We ran r²SCAN+rVV10 on the band of the Si-C stretch of CH3 bonded to Si (one mode per cell) at the reacting site after the step SiMe3(NMe2) → SiMe3* + NMe2* on bare molybdenum (110) substrate (lateral cell size 1.1 nm²) (remark: the product may have lower forms) and found that its average bond length for the stretching mode is 1.899 Å and its longitudinal Cartesian force constant between the bonded atoms is 11.9 eV/Å².
We ran HISS + one-dimensional multiphonon theory with HSE06 coupling on Al-site Si neighboring an interstitial H atom in alpha-alumina (M_tot = 1 μ_B at q = -1, M_tot = 0 μ_B at q = -2, metastable state at q = -1) (remark: it has rearranged away from the named sites; such values missed their lab check badly, and real capture can be far faster) and found that its direct MPE electron capture cross section at 300 K (initial charge -1) is 1e-15 cm².
We ran rev-vdW-DF2 on the reaction AlH(N(CH3)3)* → AlH* + N(CH3)3* on Al-terminated D023-ZrAl3(110) and found that its dTS(Al-N), breaking bond is 3.14 Å, its magnitude of the TS imaginary frequency with the slab atoms held fixed is 56 1/cm, its Bader charge on the adsorbate in the transition state (net) is -0.13 e and its zero-point energy correction to the forward activation energy is -0.05 eV.
When S at a vacancy trap site in tungsten (Pm-3n) (most stable of the nonequivalent W vacancy sites, S neighboring 8 W) is calculated with DFT-r2SCAN (remark: not checked against measurements), the vacancy trapping energy of interstitial sulfur neglecting zero-point energy (positive when trapping is favorable) is 5.63 eV and the binding energy Eb between the vacancy and the S interstitial (zero-point vibrations included, positive if binding is favourable) is 5.67 eV.
When a Ga atom (neighbours O at 1.85, 1.86, 1.86 and 1.88 Å; nearest metal Zn at 2.82 Å; 1.75 Å from the defect) at an O vacancy with one H 3.6 Å away (charge 0; as H on metal; the missing O was bonded to 1 In, 2 Ga and 1 Zn; the metals nearest to the vacant site are Ga at 1.8 Å, Zn at 2.7 Å, Ga at 3.0 Å, Ga at 3.4 Å and Ga at 3.7 Å) in low-density amorphous structure of InGaZnO4 at 4.75 grams per cubic centimetre is calculated with HSE06 on r²SCAN geometries (remark: a learned potential made the glass; this form is never the stable one in HSE06), the s-like net spin within the atom's PAW radius is 0.002 electrons, the l = 1 projected spin population in the atom's PAW augmentation sphere is 0.002 electrons and the d spin density integrated over the atom's PAW sphere is 0.001 electrons.
When the gas-phase ion-pair formation e⁻ + Ti(NHMe)(NMe2)3 → Ti(NMe2)3⁺ + NHMe⁻ + e⁻ is calculated with ωB97M-V//ωB97X-D3(BJ) (remark: not checked against measurements), the thermodynamic threshold (T = 0 K) is 8.83 eV.
We ran rev-vdW-DF2 on CH2CHCH2/Si-terminated NiSi2(111) with an Ni precoverage of 15.6 nm⁻² (simulation cell of 1.15 nm² in the surface plane) and found that its net charge of the adsorbed species by Bader analysis is -0.22 e, its change in work function due to adsorption is -0.36 eV and its highest adsorbate normal-mode frequency (harmonic approximation) is 3108 1/cm.
We ran r²SCAN+rVV10 on a freestanding (100)-oriented nonpolar Pbcn ZrO2 thin film with a thickness of 6 cation layers (indexing cell 5.0 Å × 5.6 Å × 5.2 Å, O-to-NH substitution density of 1 per 29 Å² per side) (remark: not checked against measurements; the Pbcn crystal isn't quite a minimum; the bare film is only metastable; it may have no barrier to the lower form; only metastable) and found that its reaction energy ΔE per replacement of O with NH on the pristine film, consuming NH3 and releasing H2O (negative if favourable) is 0.875 eV.
We ran DFT-r2SCAN on an extra B atom in amorphous Ni50Zr50 (relaxed from the largest voids, mean over sites) (remark: not checked against measurements; a learned potential made the glass) and found that its incorporation energy with respect to bulk B is -1.01 eV and its saddle-point solution energy of the lowest-barrier hop vs. bulk B is -0.12 eV.
When interstitial O near the interface of Al2O3 on cation-terminated In0.5Ga0.5As(001) (3.0 Å into the In0.5Ga0.5As from interface 2, the lower cation-terminated (001) face of In0.5Ga0.5As against Al2O3, bonded to 1 As + 1 Ga at charge 0, bonded to 2 Al + 1 Ga at charge -2, Fermi level at the VBM of In0.5Ga0.5As, against O2 molecules) is calculated with HISS (remark: one site in one model; its depth differs with its charge; not checked against measurements), the formation energy (q = -2) is 0.76 eV.
When the HF-mediated splitting of the In–O bond in the In(OH)2(H2O)-OSi(OH)3 cluster model of indium silicate in aqueous media (3 extra explicit H2O, [etchant] = 1 M, incoming ligand coordinates to the metal first) is calculated with PBE0-D3(BJ)/SMD//B3LYP-D4 (remark: this method missed its lab check; includes the metal's uptake of water; the metal may hold too few waters; forms with a further bridge, which can be much lower, were left out), the ΔGPC relative to isolated reactants (T = 25 °C) is -38.4 kJ mol⁻¹.
When an ordered monolayer of C6H6O (R-OH → RO* + H*, R = phenyl, H* on a surface anion) on uncoated rutile-phase SnO2(110) is calculated with optB88-vdW on rev-vdW-DF2 geometries (remark: not checked against measurements; sensitive to the slab's thickness; a small difference, which magnifies errors), the reaction energy per additional molecule as coverage goes from 2.33 to 3.11 nm⁻² (negative if favourable) is -1.5 eV and the reaction energy per additional molecule as coverage goes from 3.11 to 4.66 nm⁻² (negative if favourable) is -1.4 eV.
When a 4-atom Sb cluster on bare Ge(100), with buckled dimers (p(2×2)) (lowest form found, unreacted with the surface) is calculated with HSE06+D3(BJ)//r²SCAN+rVV10 (remark: the same calculation in r2SCAN+rVV10 missed its lab check), the average energy per atom needed to remove all atoms of the cluster from the surface to vacuum as free atoms is 3.37 eV and the E_frag (2 + 2 atoms, fragments adsorbed) is 0.16 eV.
When a single interstitial Be atom in a-Ti38B25N37 (geometry-optimized from the largest cavities, site average) is calculated with DFT-r2SCAN (remark: a learned potential made the glass), the magnetic moment of Be at its equilibrium site is 0 μ_B and the distance from Be to its nearest neighbor at rest is 1.66 Å.
We ran DFT-r2SCAN on In-site Hf neighboring interstitial O in bixbyite indium oxide (charge -1, C1 symmetry, atom: the defect's O, with 1 Hf, 3 In and 6 O as neighbours) and found that its highest local vibrational mode (LVM) frequency with only this atom allowed to move is 624 1/cm, its Einstein wavenumber along the intermediate principal axis (all other atoms fixed) is 516 1/cm and its Einstein wavenumber along the softest principal axis (all other atoms fixed) is 330 1/cm.
When the reaction N(CH3)2* → CH3NCH2* + H* on Al-terminated θ-CuAl2(001) precovered with 13.7 O per nm² (1.46 nm² cell) is calculated with optB88-vdW//rev-vdW-DF2 (remark: the same calculation in rev-vdW-DF2 missed its lab check on clean surfaces' barriers; the surface itself rearranges; the layer rearranges into a lower form than its reference; the layer has a lower arrangement that the search missed; the barrier may be too high, as the path starts above the reactants' lowest state; counts from the reactant's rearranged layer; the top may be too high, as its layer is in a higher form than the reactant's; may include a further rebuilding of the surface), the transition-state energy relative to the adsorbed reactant is 2.35 eV.